DFT results

Hg2Zn3Se5 (C2) was studied in r²SCAN+rVV10, where its formation enthalpy equals -0.58 eV per atom.

Ca3InO4 (Pm-3m) was studied in PBEsol, where its formation enthalpy equals -2.53 eV per atom.

Na2Ba3Zr(PO4)4 (P-3) was studied in r²SCAN, where its formation enthalpy equals -2.95 eV per atom.

Within r²SCAN, Tl2MgNiAl10F36 (P3m1) is found to have a formation enthalpy of -3.62 eV per atom.

Within r²SCAN+rVV10, AuAlO2 (R-3m) is found to have a formation enthalpy of -2.12 eV per atom.

NaGa(BO3)F (P-6) was studied in r²SCAN+rVV10, where its formation enthalpy equals -2.51 eV per atom.

Within PBEsol, rutile hafnia is found to have a formation enthalpy of -3.51 eV per atom. As measured, HfO2 (phase not stated) has a formation enthalpy of -271.5 kcal/mol (298 K).

Pb2SnGeTe4 (Cm) was studied in r²SCAN+rVV10, where its formation enthalpy equals -0.31 eV per atom.

Within r²SCAN, Sc3InS6 (R3) is found to have a formation enthalpy of -1.79 eV per atom.

Within r²SCAN, La3IrO7 (Cmcm) is found to have a formation enthalpy of -2.86 eV per atom.

Li10Au3Zn4GaAl2As10 (C2) was studied in HSE06, where its formation enthalpy equals -0.58 eV per atom.

Within r²SCAN+rVV10, copper chromium diselenide (R3m) is found to have a formation enthalpy of -0.58 eV per atom.

Sc2GeO5 (C2/c) was studied in r²SCAN, where its formation enthalpy equals -3.12 eV per atom.

V6Cr6Ge3Si (Pa-3) was studied in r²SCAN, where its formation enthalpy equals -0.27 eV per atom.

HgCd2ZnSb4 (P21) was studied in r²SCANh, where its formation enthalpy equals -0.08 eV per atom.

Within PBEsol, Be12BC5 (P-3m1) is found to have a formation enthalpy of -0.19 eV per atom.

Within r²SCAN+rVV10, mercuric sulfide (C2/c) is found to have a formation enthalpy of -0.21 eV per atom. When HgS (phase not stated) is measured, the formation enthalpy is -58.2 kJ/mol (298 K).

Within r²SCAN+U, CaV3O8 (P21/m) is found to have a formation enthalpy of -2.62 eV per atom.

Li4Bi3 (I4/mmm) was studied in vdW-DF3-opt2, where its formation enthalpy equals -0.41 eV per atom.

Within HSE06+D3, zinc blende GeSi is found to have a formation enthalpy of 0.02 eV per atom.

Within rev-vdW-DF2, HfMoS2 (R3m) is found to have a formation enthalpy of -0.77 eV per atom.

Within r²SCAN, Ag2InAlTe4 (Pmn21) is found to have a formation enthalpy of -0.40 eV per atom.

BaPbTi2O6 (Amm2) was studied in r²SCAN, where its formation enthalpy equals -2.97 eV per atom.

Within rev-vdW-DF2, LiMoOBrF4 (P1) is found to have a formation enthalpy of -2.32 eV per atom.